Simulation summary

crystal; symmetry; system; method; remark; base-10 logarithm of the solid solubility of argon at 100 °C in atoms per matrix atom; base-10 logarithm of the solid solubility of argon at 400 °C in atoms per matrix atom; base-10 logarithm of the solid solubility of argon at 800 °C in atoms per matrix atom
NiAl (nickel monoaluminide); Pm-3m; Ar in an interstitial position, at 1 bar Ar, assuming no compound formation; r²SCAN; "not checked against measurements; the small cell strains the interstitial, raising its energy"; -166.2; -94.9; -61.8